Simulation summary

Within PBEsol, diffusion of the pair of substitutional W and a vacancy on Al sites along the (211) twin boundary in θ-CuAl2 (remark: not checked against measurements) is found to have a defect segregation energy, E$_{seg}$, from the CuAl$_{2}$ bulk to the boundary (negative for attraction) of -1.03 eV.